mBJ predicts that monoclinic ordered Sc0.25In0.25Al0.5N [P2/m] (remark: doubtful) has a me* of 0.73 m0. DFT-r2SCAN gives monoclinic KTlS5 [Cm] a me* of 0.81 m0. DFT-PBEsol gives rhombohedral Mg3BeS2Se2 [R3m] a me* of 0.24 m0. TASK gives tetragonal Al2CS [P-4m2] a me* of 0.27 m0. GLLB-SC predicts that tetragonal Sr4PbTe5 [I4/m] (remark: doubtful) has a me* of 0.24 m0. DFT-PBEsol gives orthorhombic Cu2ZnI2Cl2 [Cmm2] a me* of 0.25 m0. DFT-HSE06 gives GaAl5As5Sb [P3m1] a me* of 0.12 m0. MS-PBEl gives orthorhombic KIn2F7 [Cmmm] a me* of 0.49 m0. AK13 gives monoclinic ordered AgAlSe1.5Te0.5 [C2] a me* of 0.25 m0. r2SCAN+D3(BJ)-ATM gives trigonal Sc2AlF9 [P-3m1] (remark: doubtful) a me* of 3.49 m0. DFT-PBEsol predicts that monoclinic CsLiAgCl2I [P21] has a me* of 0.39 m0. PBEsol+U gives tetragonal ordered Mg0.5Zn0.5BeS2 [P-42m] a me* of 0.59 m0. DFT-PBEsol gives ScInY2N4 [C2/m] a me* of 0.37 m0. DFT-r2SCAN predicts that monoclinic InAl6P4Sb3 [Cm] has a me* of 0.35 m0. PBEsol+U gives orthorhombic ordered HfSi0.5Ge0.5O4 [C222] a me* of 0.60 m0. DFT-HSE06 predicts that orthorhombic FrCs3Cl4 [Cmmm] has a me* of 0.41 m0. DFT-PBEsol gives monoclinic Mg2V2O7 [C2/m] (remark: doubtful) a me* of 2.24 m0. DFT-HSE06 gives tetragonal Al4NP2As [P-4m2] a me* of 0.23 m0. DFT-r2SCAN gives orthorhombic IrSbSe [Pmn21] a me* of 0.41 m0. r2SCAN+rVV10 predicts that rhombohedral ZnAl4As4S [R3m] has a me* of 0.34 m0. DFT-PBEsol predicts that orthorhombic ordered Mg0.25Cd0.25Zn0.5O [Cmmm] has a me* of 0.18 m0. EV93 predicts that trigonal YAgS2 [P-3m1] has a me* of 0.65 m0. DFT-PBEsol predicts that monoclinic Bi2S2Te [C2/m] has a me* of 0.17 m0. DFT-PBEsol predicts that Cs3KAu2P2 [Pm] has a me* of 0.38 m0.